Compound & System & Method & Remark & min. d(N–Au), adsorbate N to surface Au [angstrom] & Largest change in Si-N bond length on adsorption [angstrom] & Largest change in C-N bond length on adsorption [angstrom] \\
\hline
dimethylaminotrimethylsilane (DMATMS) inhibitor on uncovered Au(111) & non-dissociative adsorption, θ = 0.86 nm⁻² & r2SCAN+rVV10 & the real surface's reconstruction is left out & 2.69 & 0.053 & 0.019 \\